Compound  Symmetry  Case  Method  Remark  Result
m-hafnia  -  Br$_{O}$ defect, on O bonded to 3 Hf at 2.08 Å on average, magnetization 0 μB per cell at charge +3 and 1 μB per cell at charge +2  HISS  it has rearranged away from the named sites; a lower electronic state was found; one charge is never the lowest (negative U); from an extrapolated curve; such barriers missed their lab check, and real ones can be far lower  electron capture barrier E$_{b}$ (classical, CCD, initial charge state q = +3) 0.26 eV
NiAl  Pm-3m  free-standing 1.29 nm thick (100) film, 9 atomic layers, both faces Al-terminated, with 6.1 H atoms/nm² adsorbed in an ordered layer on the top face, 300 K, current along [010]  PBEsol on rescaled r2SCAN geometries  not checked against measurements  ballistic Landauer conductance per width 14.1 G₀/nm; ballistic electrical conductance divided by cross-section area 0.846 ×10¹⁵ S/m²; Sharvin conductance per unit area relative to the bulk value 0.850; CRTA conductivity divided by the bulk value at identical τ 0.749; ballistic conductance ratio G/G$_{clean}$ (same crystallographic direction) 0.884
single Au adatom supported on a MoS$_{2}$ monolayer sheet  -  -  rev-vdW-DF2  the same calculation in r2SCAN+rVV10 missed its lab check on barriers  E$_{a}$ for hopping along the fast-diffusion direction 0.047 eV
ZrCl$_{4}$ adsorbed on amorphous SiO$_{2}$ with 2.1 OSiMe3 and 2.1 OH per nm²  -  not dissociated, surface concentration 0.69E14 cm-2  r2SCAN+rVV10  distant slab atoms move, so it may depend on the cell's size; one small patch, and a learned potential made the glass; the surface is metastable, as it has a lower form  sum of the net atomic Bader charges over the adsorbate -0.08 e; adsorbate-induced shift of the vacuum level 0.67 eV
amorphous SiOCN with 11 at.% H (Si$_{40}$O$_{40}$N$_{18}$C$_{10}$H$_{14}$ model)  -  reaction Si-C + H2 → Si-H + H-C of one molecule with one Si-C bond, at one 1.83 Å bond picked as typical, with the attacked Si bonded to 1 O, 1 N and 2 C, and the leaving C to 4 Si at angles of 105°, 107° and 117° to the bond  rev-vdW-DF2 on r2SCAN+rVV10 geometries  the same calculation in r2SCAN+rVV10 missed its lab check on reaction energies; the glass is a bond-switching model  overall reaction energy from the free gas molecule and guest-free glass to the product (negative if downhill) 0.70 eV
SiH$_{4}$(ads) on clean Ni(111)  -  coverage 1.20 per nm², reacted: split into SiH3 (on Ni) and H (on Ni), 1 Si-H bond opened  r2SCAN+rVV10  -  adsorbate Bader charge (all original atoms) -0.03 e; change in surface work function due to the adsorbate -0.36 eV; size of the Hirshfeld-partitioned spin moment on the adsorbed species 0.02 μ_B
monoclinic HfO$_{2}$, space group P21/c, with Ga on 12.5% and Nb on 12.5% of cation sites  -  fully relaxed, single Hf$_{24}$Ga$_{4}$Nb$_{4}$O$_{64}$ SQS  r2SCAN+rVV10  -  average Bader charge per Ga atom 2.03 e; average Bader charge per Hf atom 2.72 e; average Bader charge per Nb atom 2.88 e; average Bader charge per O atom -1.33 e
substitutional Ge atom in the top layer of Mo(110)  -  -  r2SCAN+rVV10 on rescaled rev-vdW-DF2 geometries  the same calculation in rev-vdW-DF2 missed its lab check on pure metals  substitutional energy of Ge at the Mo site (μ_Ge and μ_Mo from the pure solids) -1.65 eV; energy of the impurity at this site relative to the same kind of site 4.4 Å deep (negative means more stable here) -1.65 eV
gas-phase dissociative electron attachment e⁻ + (CH2SiH2)3 → C3H11Si3 (SMILES [CH]1[SiH2]C[SiH2]C[SiH2]1) + H⁻  -  parent molecule: 1,3,5-trisilacyclohexane  CCSD(T)//ωB97X-D3(BJ)  not checked against measurements  thermodynamic energy threshold E$_{thr}$ at 0 K 3.48 eV
gas-phase dissociation AlH3(OMe2)⁻ (in loosely held pieces) → AlH2(OMe2)⁻ (as loosely held pieces) + H  -  -  ωB97M-V//ωB97X-D3(BJ)  not checked against measurements; the ion is at best metastable; a dipole-bound anion wouldn't show in this basis  E$_{diss}$ at 0 K 2.75 eV
thermal ALD of NbSi2 on Si-terminated NbSi2(10-12) from NbF5, then SiH3CH3  -  doses: 10 Pa for 2 s then 100 Pa for 10 s, with 5 s purges  a mean-field microkinetic model on optB88-vdW//rev-vdW-DF2 (worse than guessing on published processes)  this model missed its lab check; saturation is unsure, as dense layers rebuild the surface; no growth of NbSi2, with solid C favoured; that may be false, as this functional puts deposition too far uphill  net areal density of Nb atoms added per cycle at 400 °C 0.075 atoms/nm²; net areal density of Si atoms added per cycle at 400 °C 0.15 atoms/nm²
a-Ga-Zn-O (cation ratio Ga:Zn = 2:1)  -  Zn atom (bonded to 4 O; 3.94 Å from the defect) at an O vacancy (charge 0; the missing O was bonded to 2 Ga and 2 Zn; nearest metals Ga at 1.4 Å, Ga at 1.6 Å, Zn at 2.1 Å, Zn at 2.6 Å and Ga at 3.4 Å)  LAK on r2SCAN geometries  such values missed their lab check; a learned potential made the glass  ⁶⁷Zn quadrupole coupling constant (C_Q) 9.1 MHz
out-diffusion of oxygen at the Al-terminated (001) surface of θ-CuAl$_{2}$  -  9.6 O/nm² adlayer (7 per cell), initial state: weakest-bound atom at its most stable site up to 2.15 Å deep, final state: at its most stable surface site, others adsorbed throughout  BEEF-vdW on rescaled rev-vdW-DF2 geometries  not checked against measurements; the layer reconstructs the surface, and other reconstructions may be lower; a host atom moved far off its site; a whole plane shifted sideways, so it may depend on the slab's size  overall activation energy (no ZPE) 0.86 eV
water-induced Ge–O bond scission in the SiGe-oxide model cluster Ge(OH)$_{3}$-OSi(OH)$_{3}$ in aqueous media  -  in neat water with 3 additional explicit waters, associative route  ωB97M-V/SMD//B3LYP-D4  this method missed its lab check  electronic energy ΔE of the third reaction intermediate (adduct) measured from the separated reactants -23.9 kJ mol⁻¹; ΔE$_{el}$(separated reactants → product complex) -47.5 kJ mol⁻¹
Au2 Lu1  I4/mmm  structure optimized with r2SCAN  r2SCAN with spin–orbit coupling + Boltzmann transport with a constant relaxation time  the same calculation in r2SCAN missed its lab check on Hall coefficients for a constant mean free path  ordinary Hall coefficient for B ∥ a and ω$_{cτ}$ ≪ 1 at 295 K (R$_{H}$ < 0 for electrons) -3.26 ×10⁻¹⁰ m³/C; ordinary Hall resistivity per unit field ρ$_{H}$/B at 295 K for weak B along c (negative for electron-like conduction) 1.23 ×10⁻¹⁰ m³/C; 295 K ordinary Hall coeff. (low field, avg. over directions, − for electrons, + for holes) -1.77 ×10⁻¹⁰ m³/C
tetragonal P42/nmc phase of HfO$_{2}$ with 12.5% of its cations replaced by Si atoms clustered on adjacent sites  -  Hf$_{28}$Si$_{4}$O$_{64}$ cell at its equilibrium lattice parameters  r2SCAN+rVV10  this method missed its lab check; the monoclinic phase is strongly distorted; the tetragonal cell is distorted, and is tetragonal only on average  energy relative to the monoclinic phase -2.2 meV per formula unit